Crystal, Symmetry, System, Method, Result
ilmenite-type TaLiO3, R-3, "(11-20) face, t_film = 5.3 Å", AM05, surface energy σ 0.7 J m⁻²
InLiTe2, P3m1, "(11-20) face, t_film = 9.0 Å", DFT (LDA), conduction band minimum below the vacuum level 4.6 eV
InAgAu3, P3m1, -, DFT (PBE), cell volume per atom 21 A^3/atom
Ga3NPAs, Cm, "S substituting for As, 25% S", TPSS, density of states N(E) averaged over approximately EF ± 0.4 eV 0.098 states/eV per atom